DFT results

We ran MS2 on the (10-11) face of Ba2P (R-3m, No. 166) (11.7 Å thick film) and found that its DOS within ~0.2 eV of EF is 0.469 states/eV per atom.
We ran optB88-vdW on a film with its surfaces parallel to the (110) planes of NiPd (t_film ≈ 8 Å, surface ∥ parent {100}_cubic) and found that its DOS within ~0.2 eV of EF is 1.661 states/eV per atom, its spin polarization around the Fermi energy is -71.11 % and its largest atomic spin magnetic moment is 0.802 μ_B.
When the (0 1 0) face of PdNiSi2 (Pmc21, No. 26) (17.5 Å thick film) is calculated with DFT-LDA, the DOS within ~0.2 eV of EF is 0.407 states/eV per atom.
We ran DFT-LDA on the (1 1 1) face of Co (Fm-3m, No. 225) (8.1 Å thick film) and found that its DOS within ~0.2 eV of EF is 0.856 states/eV per atom, its spin polarization around the Fermi energy is -62.58 % and its largest atomic spin magnetic moment is 1.715 μ_B.